Task: estimate the MACE-MPA-0 (machine-learned potential) result for ZrAl (P4/mmm) (-0.8% uniaxial strain along [001]).
Answer: volume per atom 19.2 Å³ per atom

Q: What does PBE give for CdZn2O3 (I-4m2)?
A: The volume per atom is 13.8 Å³ per atom.